r²SCAN+rVV10 run on α-cristobalite SiO2(101) surface with 4.9 single silanols/nm², etch step (*O)3Si(OCH3) + HCl(g) → (*O)3SiCl + CH3OH(g) (HCl replacing OCH3), 1.63 nm² cell (remark: not checked against measurements) finished: adsorption energy before reaction (negative if bound) = -0.50 eV, reaction energy (from the separated reactants to the separated products) = 0.25 eV, reaction energy (from the separated reactants to the adsorbed products, before desorption) = -0.08 eV, desorption energy of the gaseous product = 0.33 eV
rev-vdW-DF2//r²SCAN+rVV10 run on adsorbate-free m-ZrO2(-111), ligand transfer O* + NbCl5 → O-NbCl4* + Cl*, which hands Cl to a top Zr atom (originally bonded to 6 O), 1.33 nm² cell (remark: not checked against measurements) finished: adsorption energy before reaction (negative if bound) = -2.87 eV, reaction energy (from the separated reactants to the product) = -3.07 eV
rev-vdW-DF2//r²SCAN+rVV10 run on bare monoclinic HfO2(-111), etch step CH2F2(g) → CH2F (on 1 Hf and 1 O) + F (on 1 Hf) (CH2F2 breaking its C-F bond), 1.31 nm² cell (remark: not checked against measurements) finished: adsorption energy before reaction (negative if bound) = -0.65 eV, reaction energy (from the separated reactants to the product) = -2.00 eV
rev-vdW-DF2//r²SCAN+rVV10 run on Ge(110) with H termination away from the reaction site, reaction AsH3(g) → AsH2* + H* (dissociative adsorption) at two bonded surface atoms (bare Ge and bare Ge), 1.36 nm² cell (remark: not checked against measurements) finished: adsorption energy before reaction (negative if bound) = -0.48 eV, reaction energy (from the separated reactants to the product) = -1.40 eV
HSE06-D3(BJ)//r²SCAN+rVV10 run on silicon (100) surface in the 2×1 reconstruction with one fluorine atom at each end of every dimer, etch step (*Si)2(*SiF)SiF + ClF(g) → (*Si)(*SiF)SiF2 + *SiCl (ClF breaking the Si-Si back bond), 1.18 nm² cell (remark: not checked against measurements) finished: adsorption energy before reaction (negative if bound) = -0.23 eV, reaction energy (from the separated reactants to the product) = -3.78 eV
r²SCAN+rVV10 run on InF3(01-12) surface, ligand transfer F* + AlCl(CH3)2 → Cl* + AlF(CH3)2, which hands Cl to a top In atom (originally bonded to 6 F), 1.17 nm² cell (remark: not checked against measurements) finished: adsorption energy before reaction (negative if bound) = -2.15 eV, reaction energy (from the separated reactants to the separated products, in the surface's lowest form found) = -0.53 eV
rev-vdW-DF2//r²SCAN+rVV10 run on a-Si3N4 surface at coverages of 4.3 nm⁻² for NH2 and 4.3 nm⁻² for NH, etch step (*N)SiF3 + HCl(g) → *NH + SiClF3(g) (HCl breaking the last Si-N back bond; once the site has reacted with 2 HF), at the Si that starts bonded to F at 1.58, F at 1.58, F at 1.58 and N at 1.67 Å, whose 1.67 Å bond breaks, 1.16 nm² cell (remark: not checked against measurements; one patch of a glass that a learned potential made; one site of one small amorphous model; the surface is metastable, as it has a lower form) finished: adsorption energy before reaction (negative if bound) = -0.27 eV
rev-vdW-DF2//r²SCAN+rVV10 run on Cl-covered Si(001)-2×1, reaction GeH4(g) + Cl* → H* + GeH3Cl(g) (exchange with a surface group; the two bonds swap partners) at a surface Ge atom next to Si, 2.36 nm² cell (remark: not checked against measurements) finished: adsorption energy before reaction (negative if bound) = -0.13 eV, reaction energy (from the separated reactants to the separated products) = 0.04 eV, reaction energy (from the separated reactants to the adsorbed products, before desorption) = 0.10 eV, desorption energy of the gaseous product = -0.06 eV
rev-vdW-DF2//r²SCAN+rVV10 run on adsorbate-free GaN(11-20), reaction SiH4(g) → SiH3* + H* (dissociative adsorption; SiH3 goes to the N atom and H to the Ga atom) at two bonded surface atoms (bare Ga and bare N), 1.14 nm² cell (remark: not checked against measurements) finished: adsorption energy before reaction (negative if bound) = -0.54 eV, reaction energy (from the separated reactants to the product) = -1.67 eV
ωB97M-V//r²SCAN+rVV10 with a CCSD(T) cluster correction run on otherwise H-covered 4H-SiC(000-1) with bilayer steps, reaction H2(g) + Cl* → H* + HCl(g) (exchange with a surface group; the two bonds swap partners) at a surface Si atom at a step's edge, a neighbouring Si bears H, 2.62 nm² cell (remark: not checked against measurements) finished: adsorption energy before reaction (negative if bound) = -0.05 eV, reaction energy (from the separated reactants to the separated products) = 0.97 eV, reaction energy (from the separated reactants to the adsorbed products, before desorption) = 0.74 eV, desorption energy of the gaseous product = 0.23 eV
ωB97M-V//r²SCAN+rVV10 with a CCSD(T) cluster correction run on H-covered diamond(111), reaction CH3(g) + H* → CH4(g) (abstraction by a radical) at a surface C atom, 0.88 nm² cell (remark: not checked against measurements) finished: adsorption energy before reaction (negative if bound) = -0.13 eV, reaction energy (from the separated reactants to the separated products) = -0.15 eV, reaction energy (from the separated reactants to the adsorbed products, before desorption) = -0.32 eV, desorption energy of the gaseous product = 0.17 eV
rev-vdW-DF2//r²SCAN+rVV10 run on Ru(0001), with a quarter layer of O in hcp hollows (2×2), etch step *Ru + *OH + HCl(g) → *Ru-Cl + H2O(g) (HCl turning OH into H2O; once the site has reacted with 1 HCl), 1.01 nm² cell (remark: not checked against measurements) finished: adsorption energy before reaction (negative if bound) = -0.48 eV, reaction energy (from the separated reactants to the separated products) = -1.34 eV, reaction energy (from the separated reactants to the separated products, at the best site found) = -1.54 eV, reaction energy (from the separated reactants to the adsorbed products, before desorption) = -1.60 eV
RPBE//r²SCAN+rVV10 run on α-AlF3(01-12) carrying one AlF3 adspecies, ligand transfer F* + SiBr4 → Br* + SiFBr3, which hands Br to the added Al atom (originally bonded to 5 F), 1.92 nm² cell (remark: not checked against measurements) finished: adsorption energy before reaction (negative if bound) = 0.33 eV, reaction energy (from the separated reactants to the adsorbed products, before desorption) = 0.50 eV, reaction energy (from the separated reactants to the separated products, in the surface's lowest form found) = -0.12 eV
r²SCAN+rVV10 run on hydroxylated wurtzite ZnO(0001), with 5.6 bridging OH per nm², reaction O-H* + HfCl4 → O-HfCl3* + HCl (first ligand exchange), 1.08 nm² cell (remark: not checked against measurements; a more strongly bound state lies off this path; the polar slab has an unscreened field) finished: adsorption energy before reaction (negative if bound) = -3.61 eV
r²SCAN+rVV10 run on amorphous Si2N2O surface bearing 1.7 NH2 groups, 3.4 OH groups and 3.4 NH groups per square nanometer, etch step (*NH)2(*O)SiF + HF(g) → (*NH)(*O)SiF2 + *NH2 (HF breaking the Si-N back bond), at the Si that starts bonded to F at 1.59, O at 1.64, N at 1.69 and N at 1.71 Å, whose 1.71 Å bond breaks, 1.18 nm² cell (remark: not checked against measurements; one patch of a glass that a learned potential made; one site of one small amorphous model; the surface is metastable, as it has a lower form) finished: adsorption energy before reaction (negative if bound) = -0.66 eV
HSE06-D3(BJ)//r²SCAN+rVV10 run on uncovered (110) surface of GeO2 in the rutile structure, etch step *Ge + *OH + HF(g) → *Ge-F + H2O(g) (HF turning OH into H2O; once the site has reacted with 1 HF), 1.07 nm² cell (remark: not checked against measurements; sensitive to the slab's thickness) finished: adsorption energy before reaction (negative if bound) = -0.51 eV, reaction energy (from the separated reactants to the separated products) = 1.48 eV, reaction energy (from the separated reactants to the separated products, at the best site found) = 0.33 eV, reaction energy (from the separated reactants to the adsorbed products, before desorption) = -0.50 eV
RPBE//r²SCAN+rVV10 run on otherwise H-covered Si(001)-2×1, with one Sb atom just under the site, reaction Ge2H6(g) → GeH3* + GeH3* (dissociative adsorption) at the two atoms of one dimer (bare Si and bare Si), 2.36 nm² cell (remark: not checked against measurements) finished: adsorption energy before reaction (negative if bound) = 0.36 eV, reaction energy (from the separated reactants to the product) = -0.98 eV
RPBE//r²SCAN+rVV10 run on fivefold site of GaF3(01-12), ligand transfer F* + TiCl4 → Cl* + TiFCl3, which hands Cl to a top Ga atom (originally bonded to 5 F), 2.01 nm² cell (remark: not checked against measurements) finished: adsorption energy before reaction (negative if bound) = 0.22 eV, reaction energy (from the separated reactants to the adsorbed products, before desorption) = 0.41 eV
RPBE//r²SCAN+rVV10 run on uncovered (110) surface of SnO2 in the rutile structure, ligand transfer O* + SOCl2 → O-SOCl* + Cl*, which hands Cl to a top Sn atom (originally bonded to 5 O), 1.29 nm² cell (remark: not checked against measurements; sensitive to the slab's thickness) finished: adsorption energy before reaction (negative if bound) = 0.00 eV, reaction energy (from the separated reactants to the product) = -1.16 eV
HSE06-D3(BJ)//r²SCAN+rVV10 run on clean AlN(000-1) with a 2×2 Al-adatom reconstruction, reaction H2O(g) → OH* + H* (dissociative adsorption; OH goes to the Al adatom and H to the N rest atom) at an adatom and the nearest rest atom (bare Al and bare N), 1.00 nm² cell (remark: not checked against measurements) finished: adsorption energy before reaction (negative if bound) = -1.49 eV, reaction energy (from the separated reactants to the product) = -3.81 eV
RPBE//r²SCAN+rVV10 run on adsorbate-free GaAs(110), reaction Al(CH3)3(g) → Al(CH3)2* + CH3* (dissociative adsorption; Al(CH3)2 goes to the Ga atom and CH3 to the As atom) at two top atoms that surface each other across a trough (bare Ga and bare As), 1.35 nm² cell (remark: not checked against measurements) finished: adsorption energy before reaction (negative if bound) = 0.01 eV, reaction energy (from the separated reactants to the product) = 0.96 eV